Ca2CuP2O8 (#12)
functional: r2SCAN+U+rVV10
frequency of the most intense infrared-active mode: 942 cm-1
maximum IR mode intensity: 2037 km/mol per formula unit
volume-normalised total infrared band strength: 46.64 km/mol per Å³
relative contribution of the strongest band to the total infrared intensity: 27 %
highest Γ-point phonon frequency without LO–TO splitting: 1132 cm-1

BaMnF4 (barium manganese fluoride) (#36)
functional: r2SCAN+U
frequency of the most intense infrared-active mode: 199 cm-1
maximum IR mode intensity: 328 km/mol per formula unit
volume-normalised total infrared band strength: 14.76 km/mol per Å³
relative contribution of the strongest band to the total infrared intensity: 23 %
highest Γ-point phonon frequency without LO–TO splitting: 447 cm-1

WMn3O6 (#148)
functional: r2SCAN
remark: with a line 89% as strong at 164 cm⁻¹
frequency of the most intense infrared-active mode: 548 cm-1

HfZrSeS5 (Pm)
functional: r2SCAN
frequency of the most intense infrared-active mode: 236 cm-1
maximum IR mode intensity: 684 km/mol per formula unit
volume-normalised total infrared band strength: 10.36 km/mol per Å³
relative contribution of the strongest band to the total infrared intensity: 37 %
highest Γ-point phonon frequency without LO–TO splitting: 534 cm-1